First-principles data

ordered Cd0.125Zn0.875Te (space group P3m1), Ga_Zn center (site 5 of 7), 1 in every 21 substituted by DFT (PBEsol) => substitution energy 1.09 eV
tetragonal InTe (space group I4/mcm), Ca substituting for In (10-fold site), 1 in 16 by PET-MAD-S 1.6 (machine-learned potential) (remark: doubtful: the cell's symmetry or starting geometry may have kept it from a lower structure) => substitution energy -2.59 eV
In7GaP6Sb2 (space group Cm), Hg substituting for In (site 4 of 5), 1 in 14 by HSE06 hybrid DFT (remark: doubtful: it includes the strain energy of another functional's geometry) => substitution energy 1.49 eV
alpha-silver aluminum oxide, Co_Ag center, 1 in every 7 substituted by r2SCAN meta-GGA (remark: doubtful) => substitution energy 0.42 eV
copper(II) metasilicate (CuSiO3) (space group Pmma), Se_O center (2-fold site), 1 in every 18 substituted by r2SCAN+D3(BJ) (remark: not the ground state) => substitution energy 4.25 eV
O1-nickel(IV) oxide, Co_Ni center, 1 in every 9 substituted by rVV10 => substitution energy -0.48 eV
CaRhGe3 (space group I4mm), Cd_Ca center, 1 in every 5 substituted by DFT-LDA (remark: doubtful: it includes the strain energy of another functional's geometry) => substitution energy 3.07 eV
PdTl2F6 (space group P-3m1), Pb_Tl center, 1 in every 6 substituted by r2SCAN meta-GGA => substitution energy -0.76 eV
Cs2AgAuCl2Br4 (space group I4/mmm), I_Cl center, 1 in every 8 substituted by HSE06 hybrid DFT (remark: doubtful: it includes the strain energy of another functional's geometry) => substitution energy 0.55 eV
HfSnS3Se (space group P-1), Cl_Se center, 1 in every 4 substituted by HSE06+D3(BJ) (remark: doubtful: it includes the strain energy of another functional's geometry) => substitution energy -0.27 eV
ZrAu (space group P4/nmm), Ag_Au center, 1 in every 16 substituted by DFT (PBEsol) => substitution energy 0.82 eV
magnesium metagermanate ilmenite, Ti_Ge center, 1 in every 8 substituted by r2SCAN meta-GGA => substitution energy -4.20 eV